DFT results

[r2SCAN] tetragonal LuCo₂B₂(001) (space group I4/mmm, #139), spin-restricted: γ_surf = 2.19 J m⁻²
[r2SCAN] TiTaReIn (space group P4/nmm): net magnetization = 0.00 μB/atom
[r²SCAN+rVV10] Cd3Sn2TeI4Br4 (space group P-3m1): bulk modulus = 21 GPa
[r2SCAN] rhombohedral LiCa₃CuO₆ (space group R-3c, #167): G = 67 GPa, E = 169 GPa